Within PET-OMat-S (machine-learned potential), Hf$_{5}$Mn$_{3}$ (P4/mmm) (remark: without LO-TO splitting) is found to have a highest phonon wavenumber at q = 0 (without LO–TO splitting) of 202 cm^-1. SiGe11 (C222) was studied in PBEsol, where its formation energy from the elements equals 0.00 eV/atom. HfV$_{2}$CrC$_{4}$ (R3m) was studied in EV93, where its net magnetic moment μ equals 0.21 μB per atom. Within rVV10, Sr3As2O4Te2 (R-3m) is found to have a lowest ω$_{opt}$(Γ) (< 0 if imaginary) of -37.54 cm^-1. Within r²SCAN+D3(BJ), PtNb2Se6 (C2/m) (at 2 GPa) is found to have a computed E$_{gap}$ of 0.00 eV. rhombohedral Bi (R$\bar{3}$m) (biaxially strained by +2% in the (10$\bar{1}$0) plane, cell otherwise fixed) was studied in WC, where its DOS within ~0.2 eV of E$_{F}$ equals 0.133 states/eV per atom, its energy difference ΔE with respect to the unstrained lattice equals 7.176 meV/atom and its average in-plane stress (tensile positive) equals 1.593 GPa. Within HSE06, NiPdCu$_{4}$Zn$_{6}$ (I4/mmm) is found to have a cell volume per atom of 13.1 Å3/atom. Within PET-OMat-S (machine-learned potential), SrMg$_{2}$Ag$_{4}$ (I4/mmm) is found to have a single-crystal elastic constant C44 of 16.94 GPa, a polycrystalline Poisson's ratio ν (Hill average) of 0.328, a longitudinal sound speed in the polycrystalline material of 3.616 km s⁻¹, a v$_{t}$ (polycrystal) of 1.831 km s⁻¹ and a Debye temperature derived from elastic moduli of 218.4 K. Within PBEsol, PbS$_{2}$ (P4/nmm) is found to have a DOS within ~0.2 eV of E$_{F}$ of 0.615 states/eV per atom. VOF (P4$_{1}$2$_{1}$2) was studied in r2SCAN, where its cell volume per atom equals 10.9 Å3/atom. Within HSE06+D3, C$_{10}$H$_{22}$ (P$\bar{1}$) (under an applied pressure of 1.5 GPa) is found to have a computed E$_{gap}$ of 8.19 eV. Fe$_{2}$CoGe (F$\bar{4}$3m) was studied in r²SCAN+SOC, where its DOS within ~0.2 eV of E$_{F}$ equals 0.592 states/eV per atom, its largest single-site spin moment (m$_{max}$) equals 2.790 Bohr magnetons and its maximum absolute site-resolved orbital moment m$_{orb}$ equals 0.040 Bohr magnetons. PdGeS3 (C2/m) was studied in SCAN, where its median energy of optical transitions equals 4.711 eV. Cu$_{2}$CdSnTe$_{4}$ (P1) was studied in r²SCAN+SOC, where its DOS within ~0.4 eV of E$_{F}$ equals 0.291 states/eV per atom. Zn$_{2}$Sn$_{4}$Se$_{5}$Te (P3m1) was studied in PBEsol, where its formation energy from the elements equals -0.36 eV/atom. ScSi$_{2}$ (P6/mmm) was studied in rSCAN (remark: doubtful: it includes the strain energy of another functional's geometry), where its energy relative to the Cmcm phase equals 159.7 meV/atom. Within r2SCAN, ZrRhPdAg (Pmmm) is found to have an incompressibility of 178 GPa. Rb$_{4}$CdAs$_{2}$ (R$\bar{3}$m) was studied in r2SCAN, where its conduction-band effective mass equals 0.26 m₀. AgInBi (R3m) (keeping the AgInSb lattice) was studied in r2SCAN, where its mean nearest-neighbour distance equals 2.891 Å and its mean Bi-site bond distance (CN = 12) equals 3.318 Å. In$_{3}$Ga$_{4}$AlN$_{8}$ (Pm) was studied in PET-OMAD-S (machine-learned potential) (remark: without LO-TO splitting), where its highest phonon wavenumber at q = 0 (without LO–TO splitting) equals 754 cm^-1. Within LAK, Mg2InSbO6 (R3) is found to have a cell volume per atom of 11.3 Å3/atom. Within r²SCAN+D3(BJ), Zr$_{3}$Se$_{4}$Te$_{2}$ (C2/m) (remark: doubtful: the gap is so narrow that the bands may be crossed or inverted) is found to have a computed E$_{gap}$ of 0.08 eV. MnFe$_{8}$Pt$_{3}$ (P2/m) was studied in PBEsol (remark: not the ground state), where its formation energy from the elements equals -0.01 eV/atom. Within MS-PBEl, Co$_{5}$Al (P$\bar{6}$2m) (biaxial ε$_{∥}$ = -1%, (0001) plane) is found to have a net magnetic moment μ of 1.30 μB per atom.